Computed values

According to r²SCAN, NaCl-type gadolinium monophosphide (remark: the magnetic order is undecided) has a magnetic moment of 0.00 μB/atom. According to r²SCAN, BaLa4Cu5O13 [P4/m] has a magnetic moment of 0.00 μB/atom.